Calculated properties

Compound; Space group; Case; Theory; Result
In4Cu; I4/mmm; ε_[100] = +3%, uniaxial; GGA-PBE; "lattice parameter c 21.35 angstrom; crystal density 7.291 g/cm³; mean NN distance 3.042 angstrom; shortest Cu nearest-neighbour distance 2.883 angstrom; maximum first-shell bond length around copper 2.883 angstrom; strain averaged over the two transverse directions -1.024 %"
MoCrBiAgO8; I-4; -2% (110) biaxial strain; GGA-PBE; "lattice parameter c 11.59 angstrom; crystal density 6.153 g/cm³; mean NN distance 1.837 angstrom; shortest Ag nearest-neighbour distance 2.485 angstrom; maximum first-shell bond length around silver 2.620 angstrom; relative change in the (110) interplanar spacing 3.043 %"